Calculations on Zr₃SSe₅ (space group P3m1) with DD-r2SCANH yield a theoretical largest Eg near the Fermi energy of 1.126 eV and a theoretical E_gap (HOMO-LUMO) of 1.126 eV.

With r²SCAN, we obtain for La₂Cu₂GeSn(11-20) (space group P-6m2) (t_film = 4.4 Å) a mean NN distance of 2.633 Å, a vertical distance between the film's topmost and bottommost nuclei of 2.777 Å and a minimum nearest-neighbour distance of 2.399 Å.

Calculations on the (001) surface of IrIn2O6 (space group P42/mnm) (14.7 Å film) with DFT-LDA (remark: doubtful: it includes the strain energy of another functional's geometry) yield an E_surf of 1.95 J m⁻².

With r2SCAN+rVV10, we obtain for AgC2S2O6F6 (space group P-1) a D(E) averaged from about 0.4 eV below to about 0.4 eV above EF of 0.136 states/eV per atom.

With r²SCAN, we obtain for a Mg-for-Mn substitution in barium manganese tungsten oxide (Ba₃Mn₂WO₉) (space group P-3m1) (substituted fraction x = 1/4) a ΔE_sub of -1.59 eV.

With HSE, we obtain for the (010) surface of Ti2IrSi2 (space group C2/m) (5.8 Å film) a theoretical band gap of 0.00 eV.

Calculations on a film with its surfaces parallel to the (110) planes of ScAg₈Zn₂ intermetallic (approximately 8 Å thick, indexed in the ordered unit cell, with Au on the outermost Ag sites) with HSE yield a WF of 4.43 eV.

Calculations on the neutral S self-interstitial in copper zinc chromium sulfide (CuZnCr₄S₈) (space group F222) (28-atom supercell) with SCAN+rVV10 yield a D(E) averaged from about 0.4 eV below to about 0.4 eV above EF of 0.239 states/eV per atom, a spin polarization near the Fermi level of 67.53 %, a total spin moment ms of the cell of 22.01 Bohr magnetons and a highest spin magnetic moment among all atomic sites of 2.910 Bohr magnetons.